Computed values

At the r2SCAN+rVV10 level, the reaction F* + H* → HF(g) (recombinative desorption) at two neighbouring top atoms (C-F and C-H) on otherwise hydrogen-terminated 4H-SiC(0001̄) surface (lateral cell size 0.98 nm²) (remark: its k-points omit Γ, so the gap may be too wide) shows a slab LUMO energy relative to vacuum after the reaction step (any gaseous product removed) of -3.15 eV.